## BaCa2SeO6 [R-3, #148], +2% biaxial strain in the (0001) plane, other dimensions held
r2SCAN results
mean distance to the nearest neighbour: 2.028 Å
shortest distance from Se to its first shell of neighbours: 1.832 Å
longest distance from Se to its first shell of neighbours: 1.832 Å

## ordered Cd0.4Zn0.6S0.8Te0.2 [R3m, #160], on the lattice of Mg2Zn3S4Te
r2SCAN results
mean distance to the nearest neighbour: 2.389 Å
mean distance from the Cd site to its first shell of neighbours: 2.580 Å

## BaGeAs2O8 [C2/m, #12], -1% biaxial strain in the (001) plane
r2SCAN results
remark: doubtful: two programs disagree under PBEsol
mean distance to the nearest neighbour: 1.784 Å

## Pb3Zn2HgTe6 [C2/m], on the lattice of Pb3Sn2HgTe6
PBEsol results
mean distance to the nearest neighbour: 2.873 Å
mean distance from the Zn site to its 6 nearest neighbours: 3.159 Å